Computed values

When an O atom (bonded to 3 Ga at 1.83 to 1.90 Å) in amorphous form of Ga2O3 (defect-free, quenched sample 7) is calculated with LAK on r2SCAN geometries (remark: such values missed their lab check; a learned potential made the glass), the nuclear quadrupole coupling constant C_Q of ¹⁷O is 4.12 MHz.

When an O atom (bonded to 2 In and 1 Ga at 1.87 to 2.15 Å) in amorphous indium gallium oxide with an atomic In:Ga ratio of 1:2 (defect-free, quenched sample 6) is calculated with LAK on r2SCAN geometries (remark: such values missed their lab check; a learned potential made the glass), the nuclear quadrupole coupling constant C_Q of ¹⁷O is 3.74 MHz.

We ran HSE06 on r2SCAN geometries on an O atom (bonded to 1 Ga and 3 Zn; 3.30 Å from the defect) at an O vacancy (charge +2; the missing O was bonded to 2 Ga and 1 Zn; nearest metals Ga at 1.9 Å, Zn at 2.0 Å, Ga at 2.7 Å, Ga at 3.3 Å and Zn at 3.4 Å) in amorphous gallium zinc oxide with an atomic Ga:Zn ratio of 1:1 (remark: such values missed their lab check; a learned potential made the glass) and found that its nuclear quadrupole coupling constant C_Q of ¹⁷O is 1.61 MHz.

We ran LAK on r2SCAN geometries on an O atom (bonded to 3 In at 2.06 to 2.14 Å) in amorphous indium gallium oxide with an atomic In:Ga ratio of 3:1 (defect-free, quenched sample 8) (remark: such values missed their lab check; a learned potential made the glass) and found that its nuclear quadrupole coupling constant C_Q of ¹⁷O is 4.39 MHz.

We ran HSE06 on r2SCAN geometries on an O atom (bonded to 1 In and 2 Ga; 3.19 Å from the defect) at an O vacancy (charge 0; the missing O was bonded to 1 In and 2 Ga; nearest metals Ga at 1.6 Å, Ga at 2.1 Å, In at 2.2 Å, Ga at 3.0 Å and Ga at 3.3 Å) in amorphous indium gallium oxide with an atomic In:Ga ratio of 1:5 (remark: such values missed their lab check; a learned potential made the glass) and found that its nuclear quadrupole coupling constant C_Q of ¹⁷O is 4.38 MHz.

We ran r2SCAN meta-GGA on an O atom (bonded to 3 In and 1 Zn; 3.34 Å from the defect) at interstitial H (charge +1; as a hydroxyl; nearest metals In at 2.4 Å, In at 2.6 Å, In at 2.7 Å, Ga at 2.8 Å and Ga at 2.8 Å) in amorphous multicomponent oxide with In, Ga and Zn cations in a mole ratio of 4:1:1 (remark: such values missed their lab check; a learned potential made the glass; includes a lasting rearrangement of the glass) and found that its nuclear quadrupole coupling constant C_Q of ¹⁷O is 1.28 MHz and its EFG asymmetry parameter η is 0.39.

When an O atom (bonded to 1 In and 2 Zn; 3.27 Å from the defect) at an O vacancy with one H 4.3 Å away (charge +1; as H on metal; the missing O was bonded to 2 In and 1 Ga; the metals nearest to the vacant site are Ga at 1.9 Å, In at 2.4 Å, In at 2.9 Å, Zn at 3.3 Å and Zn at 4.0 Å) in a-InGaZnO4 at a low density of 4.75 g/cm³ is calculated with r2SCAN meta-GGA (remark: such values missed their lab check; a learned potential made the glass), the nuclear quadrupole coupling constant C_Q of ¹⁷O is 5.82 MHz and the EFG asymmetry parameter η is 0.37.

We ran HSE06 on r2SCAN geometries on an O atom (bonded to 2 In and 2 Zn; 3.95 Å from the defect) at an O vacancy (charge 0; the missing O was bonded to 1 In and 3 Ga; nearest metals Ga at 1.4 Å, In at 2.0 Å, Ga at 2.3 Å, Ga at 2.6 Å and Ga at 3.5 Å) in amorphous multicomponent oxide with In, Ga and Zn cations in a mole ratio of 1:2:1 (remark: such values missed their lab check; a learned potential made the glass) and found that its nuclear quadrupole coupling constant C_Q of ¹⁷O is -2.11 MHz.

We ran HSE06 on r2SCAN geometries on an O atom (bonded to 3 In; to 4 In without the defect; 3.71 Å from the defect) at an O vacancy (charge +2; the missing O was bonded to 4 In; nearest metals In at 2.2 Å, In at 2.2 Å, In at 2.4 Å, In at 2.4 Å and In at 3.0 Å) in amorphous indium zinc oxide with an atomic In:Zn ratio of 5:1 (remark: such values missed their lab check; a learned potential made the glass; the sign means little, as η is near 1) and found that its nuclear quadrupole coupling constant C_Q of ¹⁷O is 2.72 MHz.

We ran r2SCAN with semicore states on an O atom (bonded to 2 Ga and 1 Zn at 1.83 to 1.99 Å) in amorphous gallium zinc oxide with an atomic Ga:Zn ratio of 5:1 (defect-free, quenched sample 4) (remark: such values missed their lab check; a learned potential made the glass) and found that its nuclear quadrupole coupling constant C_Q of ¹⁷O is 5.50 MHz.

We ran HSE06 on r2SCAN geometries on an O atom (bonded to 2 Ga and 2 Zn; to 1 Ga and 3 Zn without the defect; 3.55 Å from the defect) at an O vacancy (charge 0; the missing O was bonded to 2 Ga and 1 Zn; nearest metals Zn at 1.5 Å, Ga at 1.9 Å, Ga at 2.4 Å, Ga at 2.9 Å and Zn at 3.2 Å) in amorphous gallium zinc oxide with an atomic Ga:Zn ratio of 1:2 (remark: such values missed their lab check; a learned potential made the glass; includes a lasting rearrangement of the glass) and found that its nuclear quadrupole coupling constant C_Q of ¹⁷O is 2.79 MHz.

When an O atom (bonded to 2 Ga and 1 Zn; 3.10 Å from the defect) at an O vacancy (charge +2; the missing O was bonded to 2 Ga and 1 Zn; nearest metals Zn at 2.6 Å, Ga at 2.9 Å, Ga at 3.0 Å, Zn at 3.1 Å and Zn at 3.2 Å) in amorphous In-Ga-Zn oxide (In:Ga:Zn = 1:1:2) is calculated with r2SCAN meta-GGA (remark: such values missed their lab check; a learned potential made the glass; includes a lasting rearrangement of the glass), the nuclear quadrupole coupling constant C_Q of ¹⁷O is 3.95 MHz and the EFG asymmetry parameter η is 0.44.

When an O atom (bonded to 4 Zn; 2.57 Å from the defect) at an O vacancy holding one H (charge +1; as H on metal; the missing O was bonded to 2 In and 2 Zn; nearest metals Zn at 2.0 Å, Zn at 2.0 Å, In at 2.2 Å, In at 2.9 Å and Zn at 3.2 Å) in amorphous indium zinc oxide with an atomic In:Zn ratio of 1:5 is calculated with r2SCAN meta-GGA (remark: such values missed their lab check; a learned potential made the glass), the nuclear quadrupole coupling constant C_Q of ¹⁷O is 1.82 MHz and the EFG asymmetry parameter η is 0.89.

We ran LAK on r2SCAN geometries on an O atom (bonded to 3 In and 1 Ga; 3.72 Å from the defect) at interstitial H (charge -1; as a hydroxyl; nearest metals Ga at 2.3 Å, Ga at 2.6 Å, In at 2.6 Å, In at 2.9 Å and Ga at 3.1 Å) in amorphous indium gallium oxide with an atomic In:Ga ratio of 1:1 (remark: such values missed their lab check; a learned potential made the glass; metals trap two of the electrons, and in HSE06 such forms are almost never as stable as charge +1; includes a lasting rearrangement of the glass) and found that its nuclear quadrupole coupling constant C_Q of ¹⁷O is 1.98 MHz.

We ran HSE06 on r2SCAN geometries on an O atom (bonded to 3 In; 2.79 Å from the defect) at two interstitial H from a split H2 (charge 0; as one H on metal and a hydroxyl; the metals nearest to either H are Zn at 1.7 Å, Zn at 2.0 Å, In at 2.5 Å, In at 2.6 Å and In at 2.6 Å) in amorphous multicomponent oxide with In, Ga and Zn cations in a mole ratio of 5:1:3 (remark: such values missed their lab check; a learned potential made the glass) and found that its nuclear quadrupole coupling constant C_Q of ¹⁷O is 5.42 MHz.

When an O atom (bonded to 2 In and 1 Zn; 2.87 Å from the defect) at an O vacancy holding one H (charge +1; as H on metal; the missing O was bonded to 2 In and 1 Ga; nearest metals Ga at 1.8 Å, In at 2.5 Å, In at 2.5 Å, Zn at 3.2 Å and In at 3.6 Å) in amorphous In-Ga-Zn oxide (In:Ga:Zn = 5:1:6) is calculated with HSE06 on r2SCAN geometries (remark: such values missed their lab check; a learned potential made the glass), the nuclear quadrupole coupling constant C_Q of ¹⁷O is 4.84 MHz.